First-principles data

compound, symmetry, method, width of hyperbolic range [eV], mean interband ε2 from 800 to 2500 nm
Nb12Zn3Al, Pmmm, DFT-r2SCAN, 0.00, 54
Na3Ba7Pd2, Cmmm, DFT-r2SCAN, 0.00, 24
Y3Rh9Si2Bi3, P-62m, DFT-r2SCAN, 0.00, 36
Rh2Bi3, R-3c, DFT-r2SCAN, 0.00, 49
CaSc2Au2, P4/mbm, DFT-r2SCAN, 0.00, 33
MgAg6In, Amm2, DFT-r2SCAN, 0.00, 36
LaPdGa2, R-3m, DFT-r2SCAN, 0.00, 37
Sr2RhAuC, P4/mmm, DFT-r2SCAN, 0.00, 8.3
La2RuZn, Amm2, DFT-r2SCAN, 0.00, 38
Ca2NiSn3, Fmmm, DFT-r2SCAN, 0.00, 18
SrAg3In, Cm, DFT-r2SCAN, 0.00, 44
MgAuIn, P-62m, DFT-r2SCAN, 0.00, 61